Simulation summary

## interstitial-type H defect near the interface of an orthorhombic HfO$_2$(100) layer on non-crystalline SiO$_2$, host a-SiO$_2$, depth from interface 1: 0.7 Å, bonded neighbors: 1 O at q = +1, 1 Si at q = -1
r2SCAN results
remark: one site in one model; shallow levels aren't counted
lowest-energy charge state with the Fermi level at the valence-band maximum of orthorhombic HfO$_2$: 1 e
stable charge q for E$_F$ at the CBM of orthorhombic HfO$_2$: -1 e

## interface-adjacent O vacancy for o-HfO$_2$(100) on a-Al$_2$O$_3$, a-Al$_2$O$_3$ side, 1.9 Å from interface 2, site with 3 Al nearest neighbors
r2SCAN results
remark: one site in one model; shallow levels aren't counted; a lower structure may be missing
lowest-energy charge state with the Fermi level at the valence-band maximum of orthorhombic HfO$_2$: 2 e
stable charge q for E$_F$ at the CBM of orthorhombic HfO$_2$: 0.00 e